With PBEsol, we obtain for Na$_{8}$Ba$_{2}$Bi$_{3}$Sb in Pm, no. 6 an average distance from the Na site to the atoms in its nearest-neighbour shell of 3.467 Å.
With r²SCAN, we obtain for Na$_{2}$SnSeTe in P2$_{1}$/m, no. 11 an average distance from the Na site to the atoms in its nearest-neighbour shell of 3.179 Å.